Simulation summary

Compound & Symmetry & Case & Theory & Distance from Ge to its farthest first-shell neighbor [Å] & Mean transverse normal strain [%] \\
\hline
Ge$_3$Si$_3$N$_8$ & C2 & +1.6% uniaxial strain along [001] & DFT (PBEsol) & 1.868 & -0.578 \\